Simulation summary

When CdKCl₃ [Imma] is calculated with HSE06 hybrid DFT, the theoretical maximum bandgap in the neighbourhood of the Fermi energy is 3.691 eV and the theoretical ε(lowest unoccupied) − ε(highest occupied) is 3.691 eV.
We ran HSE06 hybrid DFT on the point defect Si(Ge) (6-fold site) in titanite-type CaGe₂O₅ [C2/c] (sublattice concentration 1/8) and found that its theoretical maximum bandgap in the neighbourhood of the Fermi energy is 4.736 eV and its theoretical ε(lowest unoccupied) − ε(highest occupied) is 4.736 eV.
We ran EV93 on the point defect O(F) (site 1 of 3) in PdCaF₅ [C2/c] (10% O-doped) and found that its theoretical maximum bandgap in the neighbourhood of the Fermi energy is 3.461 eV and its theoretical ε(lowest unoccupied) − ε(highest occupied) is 0.482 eV.
When In substituting for Ga in CdGaNO [Pca21] (1 in 8) is calculated with MN12-SX, the theoretical maximum bandgap in the neighbourhood of the Fermi energy is 1.414 eV and the theoretical ε(lowest unoccupied) − ε(highest occupied) is 1.414 eV.